Computed values

[DFT-PBEsol] ordered Nb3Ga0.5Al0.5 (P-6m2): density of states within about 0.2 eV of the Fermi level = 1.353 states/eV per atom
[rev-vdW-DF2] CdClI (P21/m), +2.4% uniaxial strain along [001]: mean electron mass = 0.28 m_e